Simulation summary

1. NiVO3 (C2): r2SCAN+U magnetic moment 0.6 Bohr magnetons per atom
2. MnFeP (P4/nmm): DFT (r2SCAN) magnetic moment 0.6 Bohr magnetons per atom
3. FeTiO3 (P1): r2SCAN+U magnetic moment 0.0 Bohr magnetons per atom
4. rhombohedral Yb2O3 (ytterbium oxide) (R-3c): DFT (r2SCAN) magnetic moment 0.4 Bohr magnetons per atom
5. hexagonal KLiFe2O4 (P-62c): DFT (r2SCAN) magnetic moment 0.0 Bohr magnetons per atom
6. La2ReO6 (I4/mmm): DFT (PBE) magnetic moment 0.0 Bohr magnetons per atom
7. monoclinic LiCrMo2O8 (C2/m): r2SCAN+U magnetic moment 0.0 Bohr magnetons per atom
8. Na2MnBr2Cl2 (Cmmm): DFT (r2SCAN) magnetic moment 0.0 Bohr magnetons per atom